Computed values

We ran MACE-MPA-0 (machine-learned potential) on Cd2AsCl (P3m1) (-2% uniaxial strain along [0001]) (remark: doubtful: it relaxed to a cell whose proportions differ from the given one's by over 8%) and found that its energy relative to the unstrained cell is 0.592 meV/atom and its uniaxial stress, positive in tension is -0.271 GPa.
We ran PBEsol on Al2AsSb (R3m) (+1% biaxial strain in the (0001) plane) and found that its energy relative to the unstrained cell is 2.020 meV/atom and its mean in-plane stress, positive in tension is 1.255 GPa.